When the reaction Si-N + HCl → Si-Cl + H-N of one molecule with one Si-N bond in amorphous Si4O5N2 (at one 1.75 Å bond picked for a low transition state, with the attacked Si bonded to 2 O and 2 N, and the leaving N to 3 Si at angles of 115° and 129° to the bond) is calculated with r2SCAN+rVV10 (remark: a learned potential made the glass; the attacked bond doesn't fully break), the ZPE-corrected minus uncorrected reaction energy (both measured from the free gas and the empty glass) is 0.16 eV.
We ran r2SCAN+rVV10 on the reaction Si-O + H2 → Si-H + H-O of one molecule with one Si-O bond in SiO2 (amorphous, low density) (at one 1.61 Å bond picked as typical, with the attacked Si bonded to 4 O, and the leaving O to 2 Si at an angle of 125° to the bond, with the molecule beside it, before it reacts) (remark: the glass is a bond-switching model) and found that its QTAIM charge of the attacked Si center is 3.26 e, its AIM charge on the departing oxygen atom is -1.63 e, its Bader effective charge of the attacking H atom from the molecule is 0.00 e and its AIM charge on the hydrogen atom being transferred is 0.00 e.